Simulation summary

RPBE//rev-vdW-DF2 gives P adatom overlayer on Al/Co-terminated CoAl(110) (0.91 nm² cell) (remark: not checked against measurements) a mean energy of formation per adsorbate from PH3(g) and H2(g) at 1.1 per nm² of -1.21 eV, a mean energy of formation per adsorbate from PH3(g) and H2(g) at 4.4 per nm² of -1.18 eV, a mean energy of formation per adsorbate from PH3(g) and H2(g) at 6.6 per nm² of -0.97 eV, a mean energy of formation per adsorbate from PH3(g) and H2(g) at 8.8 per nm² of -0.84 eV, a mean energy of formation per adsorbate from PH3(g) and H2(g) at 11.0 per nm² of -0.68 eV and a mean energy of formation per adsorbate from PH3(g) and H2(g) at 13.2 per nm² of -0.61 eV.

r2SCAN predicts that an O atom (bonded to 1 In and 3 Zn; 3.71 Å from the defect) at an O vacancy (charge 0; the missing O was bonded to 3 In; nearest metals In at 1.8 Å, In at 1.9 Å, In at 2.3 Å, Zn at 3.1 Å and Zn at 3.2 Å) in amorphous indium zinc oxide with an atomic In:Zn ratio of 1:5 (remark: such values missed their lab check; a learned potential made the glass) has a ¹⁷O C_Q of -2.75 MHz and a quadrupolar asymmetry parameter ηQ of 0.07.

r2SCAN + T-matrix and Boltzmann transport predicts that a substitutional H dopant (H_Si) in diamond cubic silicon (charge +1, H relaxed off the site, like an interstitial beside a vacancy, no free-carrier scattering) (remark: this method missed its lab check on dopants that give free carriers; rough, as an atom is too loosely held to be harmonic) has a threshold defect concentration (10% decrease in lattice thermal conductivity κ_lat, 300 K) of 1.1e+18 per cm³ and a threshold defect concentration (50% decrease in lattice thermal conductivity κ_lat, 300 K) of 2.6e+19 per cm³.

r2SCAN gives the 9 non-hydroxyl O atoms (those within 4 Å of the defect) at interstitial H (charge +1; as a hydroxyl; nearest metals In at 2.6 Å, In at 2.6 Å, In at 2.7 Å, Ga at 2.8 Å and In at 3.0 Å) in amorphous In-Ga-Zn oxide (In:Ga:Zn = 4:2:3) (remark: not checked against measurements; a learned potential made the glass; without the cell's charged background, about 0.2 eV higher per unit of positive charge) a mean O 1s ΔBE (initial state, same atoms, defective minus defect-free) of 0.22 eV.

HSE06 on r2SCAN geometries predicts that an O atom (bonded to 3 In and 1 Zn; 3.97 Å from the defect) at interstitial H (charge -1; as H on metal; nearest metals Zn at 1.6 Å, Zn at 1.7 Å, In at 2.7 Å, Zn at 2.7 Å and In at 2.8 Å) in amorphous In-Zn oxide (In:Zn = 1:3) (remark: such values missed their lab check; a learned potential made the glass; usually not the lowest form at this charge) has a ¹⁷O C_Q of 3.98 MHz.

LAK on r2SCAN geometries predicts that a Ga atom (bonded to 4 O at 1.80 to 1.90 Å) in non-crystalline In–Ga–Zn oxide with [In]:[Ga]:[Zn] = 2:2:1 (defect-free, quenched sample 4) (remark: such values missed their lab check; a learned potential made the glass) has a ⁷¹Ga quadrupole coupling constant (C_Q) of 13.0 MHz.

r2SCAN+rVV10//rev-vdW-DF2 predicts that *SiH2N(C(CH3)(NCH3))(CH3) → *Me-amd + *SiH2 on CoSi2(111) (Si-term.) (Me-amd: N,N'-dimethylacetamidinate) (remark: the same calculation in rev-vdW-DF2 missed its lab check) has an energy barrier for the surface reaction from the adsorbed initial state of 0.67 eV.

HSE06-D3(BJ)//r2SCAN+rVV10 predicts that a neutral Pb atom on Si's site in H:Si(001)-2×1 (2.36 nm² cell) (remark: its k-points omit Γ, so the gap may be too wide) has a calculated gap of the thin slab with its surface states (with Pb in the top atomic layer) of 1.77 eV, a highest occupied level of the slab (with Pb in the top atomic layer, relative to vacuum) of -5.25 eV, a lowest unoccupied level of the slab (with Pb in the top atomic layer, relative to vacuum) of -3.48 eV, a calculated gap of the thin slab with its surface states (with Pb in the second atomic layer) of 1.77 eV, a highest occupied level of the slab (with Pb in the second atomic layer, relative to vacuum) of -5.22 eV and a lowest unoccupied level of the slab (with Pb in the second atomic layer, relative to vacuum) of -3.45 eV.